Simulation summary

We ran r2SCAN+D3(BJ) on 1T-TaS₂ and found that its formation energy is -1.3 eV/atom. Experiment gives TaS2 (phase not stated) a formation enthalpy of -354 kJ/mol (298.15 K).
We ran PET-OMat-S (machine-learned potential) on Pb₂Li₂YCa in P3̄m1 and found that its formation energy is -0.5 eV/atom.